DFT results

hybrid DFT (HSE06) gives (O2)Te16O32F30 [P1] an energy of formation of -1.34 eV per atom.
r²SCAN+U gives VFe$_{2}$O$_{5}$ [Cmc2$_{1}$, No. 36] (remark: not an altermagnet) a spin polarisation of a current along its best direction of 0.00 %, a largest altermagnetic splitting of 0.00 eV and a mean altermagnetic splitting of 0.000 eV.
r²SCAN+rVV10 gives CuMgNiCoSe4 [P21/m] (remark: the magnetic order is undecided) a net moment of 0.28 μB per atom.
DFT (r2SCAN) gives Ga$_{7}$B$_{3}$ [R-3, No. 148] a volume of 16.3 Å³ per atom.
diffusion Monte Carlo on cohesion (with LDA's fixed nodes) predicts that SiO2 [P3121] has a cohesive energy by diffusion Monte Carlo of 6.52 eV per atom. In the lab, SiO2 (P3121) shows a cohesive energy of 1857 kJ/mol (α-quartz, 298 K, atomisation enthalpy at 25 °C).
a test of r²SCAN's magnetic order (no splitting calculated) gives FeBaN [Cmcm, No. 63] (remark: not an altermagnet) a mean altermagnetic splitting in HSE06 of 0.000 eV.
r²SCAN+U predicts that WNiSiO$_{6}$ [P1, No. 1] has an energy of formation of -2.31 eV per atom.
DFT (r2SCAN) gives CsK2As [Fm-3m] a least direct gap in r2SCAN, from whose bands the model starts of 1.66 eV.
r²SCAN+rVV10 predicts that LaCBr [C2/m, No. 12] has an energy of formation of -1.32 eV per atom.
DFT (r2SCAN) predicts that CaTiN2 [Pmmn] has an energy of formation of -1.64 eV per atom.
r²SCAN+rVV10 predicts that Mg2Ti(CN2)N2 [P2/c] has a calculated band gap of 1.00 eV.
DFT (r2SCAN) predicts that Mn2Al9 [C2/m] has an energy of formation of -0.14 eV per atom.
DFT (r2SCAN) gives Sc$_{4}$CS$_{5}$ [P-1, No. 2] a density of 2.95 g/cm³, an energy above competing phases of 104 meV/atom and a cohesive energy of 5.72 eV/atom.
GW (G0W0@HSE06) gives In$_{3}$As$_{5}$F$_{12}$ [P6$_{3}$mc, No. 186] (start: HSE06) a calculated band gap of 4.05 eV.
DFT (r2SCAN) gives IrFe$_{3}$Ca$_{2}$Si$_{4}$(-112) surface [P1, No. 1] a surface energy of 1.36 J/m².
r²SCAN+rVV10 predicts that GeWO$_{5}$ [P-1, No. 2] has an energy of formation of -2.10 eV per atom.